## V₁₃O₃₃ in #8
r²SCAN+U results
density: 2.86 g/cm³
energy above competing phases: 64 meV/atom

## chalcopyrite MgGeP₂
HSE results
net magnetic moment: 0.00 μB/atom

## PtTi₃N(110) in #221
r²SCAN results
surface energy: 2.36 J/m2

## Ac₂O₂Te in #139
r²SCAN results
net magnetic moment: 0.00 μB/atom

## Ta₉S in #129
r²SCAN+D4 results
volume: 17.8 Å³/atom

## Ga₇Se₁₀ in #5
r²SCAN+rVV10 results
bulk modulus: 23 GPa

## pyrochlore Y₂Ge₂O₇, neutral V_O center
r²SCAN results
change of the net moment by a vacancy: 0.00 μB

## HfGa₂Mg₂Lu₂GeO₁₂(001) in #73
r²SCAN results
surface energy: 1.47 J/m2